Formula; Symmetry; System; Theory; Remark; Result
PdSO3; P21/m; at 600 K; r2SCAN+rVV10; -; "phonon thermal conductivity (κph) 4.1 W/(m·K); isotopically pure lattice thermal conductivity 4.2 W/(m·K); lattice thermal conductivity κL for 100 nm grains 3.5 W/(m·K); lattice thermal diffusivity 1.6 mm²/s; anharmonic linewidth/frequency (heat-capacity-weighted, %) 3.7"
K2UO4; I4/mmm; native K interstitial, in the growth that favours it most; r2SCAN with HSE06 band edges; -; formation energy (EF = Eg/2) -0.34 eV
MgGa4O7; C2/c; antisite Mg on the Ga sublattice, site 8f at 0.12 0.44 0.71, in the growth that favours it most; r2SCAN with HSE06 band edges; -; formation energy (EF = Eg/2) 1.53 eV
silica(100) (I-42d)/skutterudite iridium triarsenide (110) interface; -; -; r2SCAN+rVV10; -; "ideal work of separation 0.92 J m⁻²; dipole-induced potential shift at the interface 0.61 eV"
FeS; Cmme; -; r2SCAN+rVV10 shifted to the HSE06 gap; -; "refractive index in the long-wavelength limit 2.82; clamped-ion dielectric permittivity ε(∞) 8.12; refractive index at 589 nm 3.23; zero-frequency electronic birefringence Δn(0) 0.932; Δn at 589 nm 1.495; lowest photon energy with direct absorption coefficient α_dir ≥ 1 μm⁻¹ 2.24 eV"
LaFeP; P4/nmm; -; r2SCAN; The state that began with all its spins parallel has moments of quite other sizes, and lies 63 meV per spin above this order in r2SCAN+rVV10, which is far less than in the model. So its spins don't follow the model, and none of these values can be relied on; mean spins by Hirshfeld partitioning (Fe) 0.95 μB
SrAlON; Pca21; -; r2SCAN; -; "na 1.950; refractive index for light polarized along the b axis 1.997; refractive index for light polarized along the c axis 1.954"
KAuHfTe3; P21/m; -; r2SCAN+rVV10; -; "Au NQCC (absolute value) 64.5 MHz; highest nuclear quadrupole resonance frequency of gold 34.5 MHz; Hf quadrupolar asymmetry parameter ηQ 0.18"
MnCuAl; P4/nmm; -; r2SCAN+SOC; -; "magnetocrystalline anisotropy coefficient -0.18 MJ/m³; magnetic anisotropy ΔE -0.044 meV per magnetic atom"
CoRh6Pt2; C2/m; -; r2SCAN; -; "Pt-site Vzz 1.06 ×10²¹ V/m²; Pt quadrupolar asymmetry parameter ηQ 0.97"
V3Fe8Al; P3m1; -; r2SCAN+SOC; -; "orbital moment per Al atom (M ∥ c) -0.002 μ_B; orbital moment μL of Al for spins parallel to the a axis -0.003 μ_B"
cubic tetrairon nitride (100)/tetragonal niobium phosphide (001) interface; -; -; r2SCAN+rVV10; the work of separation and contact potential missed their lab checks; "ideal work of separation 3.86 J m⁻²; minimum interfacial distance 2.23 Å; work function of Fe4N minus that of NbP -0.24 eV"
Na2HgF4; I41/amd; -; r2SCAN; -; "Hg NQCC (absolute value) 257 MHz; highest nuclear quadrupole resonance frequency of mercury 128 MHz"
Nb4InGeC2; P-6m2; -; r2SCAN; -; energy above hull (E_hull) 33 meV per atom
Cu3NbTeSe3; R3m; -; GW (G0W0@r2SCAN); -; theoretical band gap 2.05 eV
orthorhombic perovskite-type lanthanum scandate (010)/molybdenum(110) interface; -; -; r2SCAN+rVV10; -; interface distance d_int 1.63 Å
LiLu2IrO6; P21/c; -; r2SCAN; -; "Ir-site Vzz 25.1 ×10²¹ V/m²; Ir quadrupolar asymmetry parameter ηQ 0.28; Ir NQCC (absolute value) 495 MHz; highest nuclear quadrupole resonance frequency of iridium 251 MHz"
junction between AlPSb (43.75% Sb) and indium phosphide, strained to InP (001); -; -; HSE06+SOC; the electron barrier from the first layer into the second and hole barrier from the first layer into the second missed their lab checks; conduction band step from AlP0.5625Sb0.4375 to InP -0.323 eV
rhombohedral LaAlO3; R-3c; Mg on the Al site complexed with Mg on the Al site; HSE06; "a level of Mg_Al–Mg_Al may be missing; shallow levels aren't counted"; lowest charge at which the defect is stable -2 e
Sb4S3; R-3m; conduction electrons; r2SCAN+SOC; The undoped crystal's own electrons and holes change the coefficient by 10 μV/K or more up to 10²⁰ per cm³ at 300 K, up to 10²⁰ at 600 K and up to 10²¹ at 900 K, and the second set's often at heavier doping and lower temperature too. Those values, of which some even have their sign reversed, hang on the overlap, and on giving electrons and holes the same relaxation time. r2SCAN can close a real gap. HSE06 gives these bands no gap; "(PF/τ)_max (300 K) 14 ×10¹⁰ W/(m K² s); (PF/τ)_max (600 K) 26 ×10¹⁰ W/(m K² s); (PF/τ)_max (900 K) 28 ×10¹⁰ W/(m K² s)"
BaEu2CoO5; Immm; -; r2SCAN+U; -; "avg. Bader charge (Ba) 1.55 e; avg. Bader charge (Eu) 1.94 e; avg. Bader charge (Co) 1.39 e; avg. Bader charge (O) -1.37 e"
CsMnBi; P4/nmm; -; r2SCAN+SOC; -; orbital moment per Mn atom (M ∥ c) 0.077 μ_B
SrMg2(PO4)2; P-3; at 300 K; r2SCAN; -; "intragranular κ_lat along the a axis (grain size 100 nm) 2.1 W/(m·K); κL ∥ b (within one 100 nm grain) 2.1 W/(m·K); lattice thermal conductivity κL of an individual 100 nm crystallite along the c axis 1.8 W/(m·K)"
monolayer gallium selenide stacked on monolayer PbBi2Te4; -; -; r2SCAN+rVV10; -; interface dipole (ID) -0.029 eV
Bi(0001) on BaF2(110) (fluorite structure); -; -; r2SCAN+rVV10; -; interface distance d_int 3.16 Å
hexagonal antiperovskite Ba3SbN; -; native N interstitial, in the growth that favours it most; r2SCAN+rVV10 with HSE06 band edges; -; "defect formation energy ΔHD,q (q = +3, EF = EV) 0.60 eV; defect formation energy ΔHD,q (q = +2, EF = EV) 0.39 eV; defect formation energy ΔHD,q (q = +1, EF = EV) 0.65 eV; defect formation energy ΔHD,q (q = 0, EF = EV) 1.21 eV; defect formation energy ΔHD,q (q = -1, EF = EV) 2.03 eV"
YFePdSi2; I-4m2; -; r2SCAN+SOC; -; "magnetocrystalline anisotropy coefficient -0.56 MJ/m³; magnetic anisotropy ΔE -0.29 meV per magnetic atom"
Fe2Ni3; Fdd2; -; r2SCAN+SOC; -; "orbital moment μL of Fe for spins parallel to the a axis 0.058 μ_B; orbital moment μL of Fe for b-axis magnetisation 0.053 μ_B"
Li5TaO5; C2/m; Ti on Ta's site; r2SCAN with HSE06 band edges; -; "(+/0) donor level above the valence band 0.99 eV; (−/2−) double acceptor level below the conduction band 0.03 eV"
KAgO; I4/mmm; Cd on the Ag site, in the growth that favours it most; r2SCAN with HSE06 band edges; -; defect formation energy ΔHD,q (q = +1, EF = EV) -0.50 eV
Rb3Y3USe8; R-3m; -; r2SCAN+rVV10; -; magnetic moment per atom 0.13 μ_B/atom
In0.4375Al0.3125Ga0.25P/In0.6875Al0.3125P on GaAs(001); -; -; HSE06+SOC; -; conduction band step from In0.4375Al0.3125Ga0.25P to In0.6875Al0.3125P -0.023 eV